| Crystal | Symmetry | Theory | Volume [Å³/atom] |
|---|---|---|---|
| rhombohedral Al$_{2}$In$_{3}$P$_{4}$Sb | R3m | vdW-DF-cx | 25.1 |